First-principles data

* α-cristobalite SiO2(101) slab bearing 4.9 single silanols (≡Si-OH) per square nanometer of surface, band of the umbrella of CH3 bonded to N (4 modes per cell) at the reacting site after the step O-H* + SiMe2(NMe2)2 → O-SiMe(NMe2)2* + CH4, A_cell = 1.6 nm²: r2SCAN+rVV10 (remark: such values missed their lab check in r2SCAN+rVV10; the product may have lower forms) lowest harmonic frequency in the band 1433 cm⁻¹, upper end of the band's harmonic frequency range 1468 cm⁻¹
* clean Si(100)-p(2×2) with buckled dimers, band of the N-C stretch of CH3 bonded to N (mixed with the rock of CH3 bonded to C; the lower in wavenumber of 2 such; 2 modes per cell) at the reacting site after the step Hf(NEtMe)4 → Hf(NEtMe)3* + NEtMe*, A_cell = 1.2 nm²: r2SCAN+rVV10 (remark: the product may have lower forms) lowest harmonic frequency in the band 976 cm⁻¹, upper end of the band's harmonic frequency range 986 cm⁻¹, harmonic IR band position for out-of-plane polarization 986 cm⁻¹, harmonic wavenumber ν̃ probed by an in-plane electric field 981 cm⁻¹